Computed values

amorphous HfO2 with a surface OH density of 6.7 nm⁻², O atom (bonded to H and C, and to Hf of the surface; donating an H bond to O) of intact adsorbed BuOH, coverage 0.84 per nm² by r2SCAN+rVV10 (remark: one small patch, and a learned potential made the glass) -> length of the O–H bond 1.00 angstrom, length of the O–C bond 1.43 angstrom, r(O_ads–Hf_surf) 2.26 angstrom, d(H···O) of the donated H-bond 1.67 angstrom, vertical distance above the highest heavy atom of the adsorbate-free surface -0.9 angstrom
WF6(ads) on freestanding ML-MoS2, coverage 0.72 per nm², intact by ωB97M-V//r2SCAN+rVV10 (remark: not checked against measurements) -> electronic adsorption energy ΔE_ads, exothermic negative -0.31 eV
H-terminated Si(110) (one H per surface Si atom), etch step (*Si)(*SiH)2SiH + HCl(g) → (*Si)(*SiH)2SiCl + H2(g) (HCl replacing H), 1.25 nm² cell by rev-vdW-DF2//r2SCAN+rVV10 (remark: r2SCAN+rVV10 missed its lab check on barriers) -> Ea (from the adsorbed state) 1.26 eV, barrier height relative to the separated reactants 1.12 eV, reverse barrier height measured from the adsorbed product state 1.22 eV
gas-phase reaction RhCl(CO)2 → Rh(CO)2 + Cl by ωB97M(2)//PBE0-D3(BJ) (remark: not checked against measurements) -> ΔH_diss(298 K) of the bond 370.5 kJ/mol
OH-terminated amorphous SiO2 (4.1 OH nm⁻²), WF6 adsorbed on a full inhibitor layer of bis(dimethylamino)dimethylsilane (bound by SiMe2(NMe2)2 + H* → SiC4H12N* + C2H7N; 2.1 per nm²), 1.45 nm² cell by r2SCAN+rVV10 (remark: one patch of a glass that a learned potential made; the slab has a lower form) -> closest approach of the molecule's F to any surface Si atom 3.15 angstrom, precursor W height above the top non-hydrogen atom of the undisturbed layer 0.1 angstrom, net Bader charge on the adsorbed molecule -0.08 e
adsorbed CCHCCHO on Ru(10-15) by r2SCAN+rVV10//rev-vdW-DF2 (remark: the same calculation in rev-vdW-DF2 missed its lab check) -> E_f [CH4(g)/H2O(g)/H2(g) reference] 4.03 eV
amorphous SiOCN with 11% H (modelled as Si40O40N18C10H14), reaction Si-C + NH3 → Si-NH2 + H-C of one molecule with one Si-C bond, mean over 3 typical bonds by r2SCAN+rVV10 (remark: this method missed its lab check on reaction energies; the glass is a bond-switching model) -> E(product) − E(empty glass) − E(free molecule) 0.57 eV
the aqueous equilibrium [Hf(OH)4(H2O)2] + C6H6O2 ⇌ [Hf(C6H4O2)(OH)2(H2O)2] + 2 H2O, ligand, in any protonation state: catecholate by PBE0-D3(BJ)/SMD//B3LYP-D4 with no outer waters (remark: not checked against measurements, and ωB97M-V/SMD's mean absolute error on binding constants is 8.1 log units) -> log Keq at 25 °C 6.1
gaseous c-Si5H10, name: cyclopentasilane by ωB97M-V//ωB97X-D3(BJ) -> H 1s character of the excess-electron orbital in the relaxed anion 42 %, Si 3p character of the excess-electron orbital in the relaxed anion 34 %, contribution from outside the free atoms' occupied shells to the extra electron's orbital in the optimised anion 23 %, excess-electron orbital RMS radius (optimised anion) 2.6 angstrom
interstitial H2 in an amorphous In–Ga–Zn oxide with atomic ratio In:Ga:Zn = 1:2:1, mean over sites beside voids by HISS (remark: a learned potential made the glass; not checked against measurements) -> lowest single-hop Ea (H2 → metal–H + OH, q = 0) 0.62 eV, E_mig of the lowest-barrier single jump of H2 at q = 0 0.98 eV
homogeneous gas-phase silylation step RhCl(PF3)2 + Si2H6 → Rh(SiH3)(PF3)2 + SiH3Cl by PW6B95-D3(BJ)//ωB97X-D3(BJ) (remark: not checked against measurements; a far lower saddle may exist) -> relative enthalpy ΔH of the singlet TS in step 1 of 2 at 298 K (separated reactants as zero) -89.1 kJ/mol
oxidation of the Ge–Si bond in the SiGe cluster model GeH(GeH3)2-SiH3 by HO2⁻ in water, 3 further explicit waters, etchant at 1 mol/L, multistep oxidation by ωB97M-V/SMD//B3LYP-D4 (remark: this method missed its lab check) -> electronic energy of the pre-reaction complex with respect to the separated reactants -28.7 kJ/mol, electronic energy of the first transition state (Si-O bond formation) relative to the separated reactants -31.5 kJ/mol, electronic energy of the first intermediate relative to the separated reactants (with the bond whole) -45.2 kJ/mol, electronic energy of the second intermediate relative to the separated reactants (with the bond broken and nothing in its place) -55.3 kJ/mol, electronic energy of the third transition state relative to the separated reactants (Ge-O forms and O-O breaks) -9.2 kJ/mol, ΔEel(separated reactants → product complex) -472.6 kJ/mol